Calculated properties

Crystal; Symmetry; Theory; Energy above hull (E_hull) [meV atom⁻¹]; Cohesive energy (E_coh) [eV per atom]; Mass per unit volume [g/cm³]
monoclinic Al₆NaRb₂F₂₁; C2, #5; DFT (r2SCAN); 1; 5.16; 3.20